## (10-11)-oriented AgAu surface in R-3m, #166, t_film = 5.0 Å
DFT-PBEsol results
work function: 5.08 eV